Computed values

Q: What does r²SCAN ΔSCF on r²SCAN+rVV10 geometries give for a Si atom (in C5H16NSi2; bonded to N and 3 C) of reacted SiMe3(NHSiMe3) (split into C5H16NSi2 (on Pt) and CH3 (on Pt)) on clean (111) surface of platinum (adsorbate coverage of 0.94 per nm²) (remark: its lab check passed, but had no case like this; other products may be lower)?
A: The Si 2p3/2 core-level binding energy (CLBE, Fermi-level reference, aligned to one measured peak) is 100.46 eV.

Q: What does r²SCAN on r²SCAN+rVV10 geometries give for a freestanding ZrO2 membrane with (-111) faces and 6 cation layers, derived from the monoclinic P21/c polymorph (2 H2O adsorbed per face, 2 La for Zr and 1 O vacancy per 44 Å² cell, dopants in the second cation layer) (remark: not checked against measurements; sensitive to the arrangement of H)?
A: The dopant-induced shift in the vacuum-level step ΔE_vac (dopant side minus far side) is -0.42 eV.

Q: What does r²SCAN+rVV10 give for one H2 molecule on free-standing nanoporous graphene (a C10 unit of two fused rings removed, 8 edge atoms each passivated by one H) (permeation TS)?
A: The harmonic frequency of the adsorbate's highest mode (frozen substrate) is 4391 cm-1, the harmonic frequency of the adsorbate's 2nd highest mode (frozen substrate) is 415 cm-1, the guest harmonic frequency ω (mode 3 in descending order, sheet held stationary) is 327 cm-1, the 4th highest harmonic vibrational frequency of the guest with the sheet fixed is 264 cm-1 and the 5th highest harmonic vibrational frequency of the guest with the sheet fixed is 183 cm-1.

Q: What does one-shot HSE06 on r²SCAN+rVV10 orbitals and geometries give for an unsupported 6-cation-layer ZrO2 (101) slab cleaved from the tetragonal P42/nmc phase (Miller indices referred to a 3.6 × 3.6 × 5.2 Å cell, clean surfaces, 1 Be substituting for Zr and 1 O vacancy per 45 Å² cell, dopants in the central layers) (remark: not checked against measurements; the doped film is only metastable; the k-mesh can miss a band edge)?
A: The ionization potential (IP) at the face with the higher vacuum level is 7.89 eV, the ionization potential (IP) at the face with the lower vacuum level is 7.59 eV, the electron affinity (E_vac − E_C), higher-E_vac face is 2.46 eV, the electron affinity E_ea of the termination with the lower vacuum energy is 2.17 eV and the computed band gap (counting any surface states) is 5.43 eV.

Task: estimate the harmonic transition-state theory on RPBE//rev-vdW-DF2 result for the dissociation of adsorbed Si3H8 into adsorbed SiH3SiH2 and SiH3 on Si-terminated CoSi2(111) with 5.4 preadsorbed Co atoms per nm² (supercell area of 1.12 nm²) (remark: the program warned about an electronic state; the path may rise further; only an estimate, as no saddle converged).
Answer: base-10 logarithm of the per-site reverse rate constant in s⁻¹ at 300 °C and unit coverages -8.9 and log10 of the reaction probability per gas-surface collision at 300 °C 0.0

Q: What does HSE06 on r²SCAN+rVV10 geometries give for polar orthorhombic (Pca21) HfO2 with Al on 12.5% of the cation sites and compensating vacancies on 3.12% of the O sites ((111) film at 0% biaxial strain, one quasi-random Hf28Al4O62 cell, uniform polarization reversal with the polar and spacer layers swapping roles) (remark: not checked against measurements; a more distorted form of the stress-free polar phase is lower; may be too low, as this method's own top may lie elsewhere; another path to the same state is lower)?
A: The polarisation switching barrier is 10.6 meV per formula unit.

Task: estimate the r²SCAN+rVV10 result for Ag_4/TiO2(110) (rutile, clean surface) (lowest-energy isomer identified, without surface reaction) (remark: this method missed its lab check; depends on the slab's thickness).
Answer: E_b/n relative to isolated adatoms (positive = attractive) 0.90 eV, energy cost of splitting off one atom as an isolated adatom 0.90 eV, energy per atom relative to the bulk metal 1.19 eV, average binding energy per atom of the supported cluster, free-atom reference (positive = bound) 1.98 eV and energy required to break up into separate 2- and 2-atom clusters on the surface 0.61 eV

Task: estimate the DFT-r2SCAN result for the Sc_Ge defect in α-quartz germanium dioxide (space group P3121, #152) (remark: the spin is unsure).
Answer: unpaired electron number in the q = +3 state 2, unpaired electron number in the q = 0 state 1, unpaired electron number in the q = -1 state 0.0 and μ_Sc in the PAW sphere at defect charge state q = +3 0.02 Bohr magnetons